DFT results

r2SCAN+rVV10 gives a Hf atom (in C10H9ClHf; bonded to 10 C and Cl, and to 3 W of the surface) of reacted HfCp2Cl2 (split into C10H9ClHf (on W), H (on W) and Cl (on W)) on pristine W(110) (θ = 0.88 nm⁻²) (remark: other products may be lower) a length of the shortest hafnium–carbon bond of 2.41 Å, a length of the longest hafnium–carbon bond of 2.56 Å, a d(Hf–Cl) of 2.62 Å, a smallest r(Hf–W) to a substrate atom of 2.98 Å, a maximum bond length r_max(Hf–W_surf) of 3.32 Å and a vertical offset Δz from the highest non-H atom of the pre-adsorption surface of 2.6 Å.